Task: estimate the r2SCAN+rVV10 result for the etch step (*O)3SiF + ClF3(g) → (*O)2SiF2 + *OClF2 (ClF3 breaking the Si-O back bond) on amorphous SiO2 with an areal fluorine density of 4.1 atoms/nm² (at the Si that starts bonded to F at 1.56, O at 1.61, O at 1.62 and O at 1.64 Å, whose 1.64 Å bond breaks, 1.45 nm² cell) (remark: one edge is a state of the slab's back; one patch of a glass that a learned potential made; one site of one small amorphous model; the surface is metastable, as it has a lower form).
Answer: E_HOMO (slab, before reaction, vs. vacuum) -8.84 eV and LUMO level of the slab before the etch step (E_vac = 0) -2.35 eV

Q: What does HSE06-D3//r2SCAN+rVV10 give for GaEt3 adsorbed on hydroxylated monoclinic HfO2(001), with 7.6 bridging OH per nm² (coverage 0.95 per nm², intact) (remark: not checked against measurements)?
A: The adsorption energy, defined as E(adsorbate/surface) − E(surface) − E(free adsorbate) is -1.50 eV.